{"compound": "Sc3GeC", "space_group": "Pm-3m", "method": "r²SCAN", "formation energy [eV atom⁻¹]": -0.9}
{"compound": "Zn15PdO12S4", "space_group": "P1", "method": "r²SCAN", "formation energy [eV atom⁻¹]": -1.3}
{"compound": "La2AlGe2", "space_group": "Immm", "method": "r2SCAN+rVV10", "formation energy [eV atom⁻¹]": -0.8}
{"compound": "Ti2Si2O7", "space_group": "C2/m, no. 12", "method": "r2SCAN+U", "formation energy [eV atom⁻¹]": -3.1}
{"compound": "Ni2Fe5", "space_group": "I4/mmm, no. 139", "method": "r²SCAN", "formation energy [eV atom⁻¹]": 0.0}
{"compound": "pyrite-type zinc diselenide", "space_group": "Pa-3, no. 205", "method": "r2SCAN+rVV10", "formation energy [eV atom⁻¹]": -0.4}
{"compound": "Ba7EuO16", "space_group": "Cm, no. 8", "method": "PBE0", "formation energy [eV atom⁻¹]": -1.9}
{"compound": "AgMgSr", "space_group": "Pnma, no. 62", "method": "r²SCAN", "formation energy [eV atom⁻¹]": -0.2}